amorphous In-Zn oxide (In:Zn = 2:1), O atom (bonded to 3 In; 2.76 Å from the defect) at interstitial H (charge -1; as H on metal; nearest metals Zn at 1.7 Å, In at 2.1 Å, In at 3.0 Å, Zn at 3.3 Å and In at 3.9 Å) | r2SCAN (remark: not checked against measurements; a learned potential made the glass; usually not the lowest form at this charge; without the cell's charged background, about 0.2 eV higher per unit of positive charge; with the core hole its sign may differ) | initial-state O 1s binding-energy shift (relative to its element's mean in the defect-free film): -0.46 eV | initial-state O 1s binding-energy shift (relative to the same atom without the defect): -0.26 eV
gaseous SbO2Br, name: bromodioxoantimony | binary-encounter-Bethe (BEB) theory on Hartree-Fock orbitals with an ωB97M-V threshold (remark: not checked against measurements) | electron-impact ionization rate coefficient (Maxwellian electrons, kT = 5 eV): 1e-14 m³/s